Crystal & Symmetry & System & Method & Result \\
\hline
2H-SiGe & - & uniaxial [1$\bar{1}$00] strain of -2% & LDA & E$_{strain}$ 4.317 meV per atom; applied uniaxial stress (σ > 0 for tension) -3.364 GPa \\
In$_{3}$GaN$_{4}$ & C2/m, no. 12 & biaxially strained by +1.6% in the (001) plane & HSE06@PBE & calculated E$_{g}$ (direct) 1.681 eV \\